Computed values

Formula & Space group & System & Method & Remark & Result \\
\hline
cubic Cl$_6$ReTl$_2$(111) slab & Fm$\bar{3}$m & t$_{film}$ = 5.6 Å & HSE06 hybrid DFT & not the ground state & theoretical energy gap 2.75 eV \\
hexagonal CoGa$_3$Sc$_3$Sn$_2$(10$\bar{1}$0) slab & P$\bar{6}$2m & t$_{film}$ = 18.0 Å & r2SCAN meta-GGA & - & average nearest-neighbor distance ⟨d$_{NN}$⟩ 2.609 Å; film thickness measured between the outermost atomic centers 16.58 Å; shortest nearest-neighbor distance 2.467 Å \\
Sc2Pt2Pd2ZnCd & P-4m2 & - & DFT (PBEsol) & - & V/N 16.0 A^3/atom \\
orthorhombic CoTi & Pnma & neutral Co monovacancy, Co-rich case, periodic cell with 32 atoms & r2SCAN meta-GGA & - & formation energy 1.36 eV \\
TiMo5Ge2 & P-4m2 & neutral Mo vacancy (next to 4 Ge, 8 Mo and 2 Ti), 32-atom cell & HSE06 hybrid DFT & - & density of states within about 0.4 eV of the Fermi energy 0.431 states/eV per atom \\
Ni6Cu4Sn3Bi & Cm & Sb substituting for Sn (8-fold site), 1 in 9 & PET-OMAD-S (machine-learned potential) & - & substitution energy 0.18 eV \\
beta-lithium aluminum hydride(001) slab & - & t$_{film}$ = 10.4 Å & HSE06 hybrid DFT & - & theoretical min. direct gap 5.478 eV \\
tetragonal Ru$_2$Si$_2$Zr & I4/mmm & - & HSE06 hybrid DFT & - & K$_0$ 211 GPa \\
cubic Hg$_3$MnSe$_4$ & P$\bar{4}$3m & substitutional Fe impurity at the Mn site, 1 in every 4 substituted & DFT (PBEsol) & - & density of states within about 0.4 eV of the Fermi energy 0.190 states/eV per atom; spin polarization near the Fermi level -26.44 %; net magnetic moment of the simulation cell (spin only) 18.73 μ_B; largest local spin magnetic moment μ$_{spin}$ 4.124 μ_B \\
monoclinic Mn$_2$S$_6$Sn & C2/m & sheet, 2-layer-thick film & HISS & - & ionization energy 6.67 eV \\
rhombohedral Cu$_3$RhZr$_4$ & R$\bar{3}$m & substitutional Au impurity at the Rh site, 1 in every 4 substituted & SOGGA & - & density of states within about 0.4 eV of the Fermi energy 0.934 states/eV per atom \\
hexagonal La$_3$Ni$_2$RhSn$_3$(10$\bar{1}$0) slab & P$\bar{6}$2m & t$_{film}$ = 6.4 Å & HISS & - & work function Φ 2.60 eV \\
orthorhombic copper metasilicate & Pmma & substitutional Se impurity at the O site (2-fold site), 1 in every 18 substituted & r2SCAN+D3(BJ) & not the ground state & lattice parameter a 8.728 Å; lattice constant b 2.883 Å; c-axis length 4.951 Å; ⟨d⟩ from the doped site to its 2 NNs 2.216 Å; change in cell volume per atom 10.80 % \\
Ga7AlN5As3 & P1 & - & r2SCAN meta-GGA & - & lattice parameter a 3.460 Å; lattice constant b 6.001 Å; c-axis length 12.06 Å \\
stannite Cu$_2$GeHgTe$_4$ & - & substitutional Tl impurity at the Hg site, 1 in every 4 substituted & rev-vdW-DF2 & doubtful: it includes the strain energy of another functional's geometry & substitution energy 0.21 eV \\
orthorhombic BiLiSr & Pnma & neutral Bi monovacancy, 24-atom supercell, elemental reference states & optB88-vdW & doubtful: it includes the strain energy of another functional's geometry & formation energy 3.88 eV \\
trigonal ordered Mg$_{0.125}$Cd$_{0.125}$Zn$_{0.75}$O & P3m1 & neutral antisite Cd on the Zn sublattice (site 2 of 2), 32-atom simulation cell & SCAN+rVV10 & - & theoretical maximum gap around the Fermi energy 1.031 eV; theoretical highest occupied to lowest unoccupied eigenvalue gap 1.031 eV \\
Hf3Nb2C3N2 & I4/mmm & - & MACE-MPA-0 (machine-learned potential) & - & K$_0$ 294 GPa \\
orthorhombic ordered In$_{0.8}$Ga$_{0.2}$P$_{0.6}$As$_{0.4}$(100) slab & Imm2 & t$_{film}$ = 4.1 Å & DFT (PBEsol) & - & ionization energy 5.33 eV \\
tetragonal AgPt$_2$Se$_4$ & I4$_1$/amd & substitutional Ir impurity at the Pt site, 1 in every 8 substituted & r2SCAN meta-GGA & - & substitution energy -0.42 eV \\
Cd2Pb4Sn6Te10SeS & P1 & - & r2SCAN meta-GGA & doubtful: it includes the strain energy of another functional's geometry & E$_f$ -0.36 eV/atom \\
CaMg2AsSb & P3m1 & neutral Ca-on-Mg antisite (4-fold site), 45-atom cell, from the pure elements & HSE06 hybrid DFT & doubtful: it includes the strain energy of another functional's geometry & formation energy -0.09 eV \\
RuCoNi2 & P-6m2 & (11-20) surface, 5.1 Å film & DFT (PBEsol) & - & density of states within about 0.2 eV of the Fermi energy 1.605 states/eV per atom; spin polarization near the Fermi level -41.93 %; largest local spin magnetic moment μ$_{spin}$ 1.951 μ_B \\
orthorhombic CuO$_2$Sr & - & substitutional Pt impurity at the Cu site, 1 in every 8 substituted & HSE06 hybrid DFT & - & density of states within about 0.4 eV of the Fermi energy 0.131 states/eV per atom \\